Simulation summary

[PBEsol on HSE06 geometries] baddeleyite-type HfO₂, Si-S pair (Si_Hf–S_O), charge -1, spin 1/2, on the O site with 4 Hf at a mean 2.20 Å, about C1 symmetry, nucleus: Hf with 6 O at 2.03 to 2.21 Å and 1 S at 2.50 Å, 4.33 Å from the atom with the most spin (remark: this charge is never the stable one; the isotropic part lacks core polarization): ¹⁷⁷Hf isotropic hyperfine parameter a_iso = 37.4 MHz, dipolar ¹⁷⁷Hf hyperfine coupling constant T (A∥ = a_iso + 2T) = 4.32 MHz
[HSE06] ordered Hf₀.₅Zr₀.₅O₂ in Pc, vacancy-Si pair (V_O–Si_Hf), polar orthorhombic phase, Hf and Zr in alternate (001) planes, charge -1, spin 1/2, on the O site with 2 Hf and 1 Zr at a mean 2.11 Å, about C1 symmetry, nucleus: Hf with 6 O at 2.01 to 2.28 Å, 3.29 Å from the atom with the most spin (remark: the isotropic part lacks core polarization): ¹⁷⁷Hf isotropic hyperfine parameter a_iso = 25.0 MHz, dipolar ¹⁷⁷Hf hyperfine coupling constant T (A∥ = a_iso + 2T) = 3.00 MHz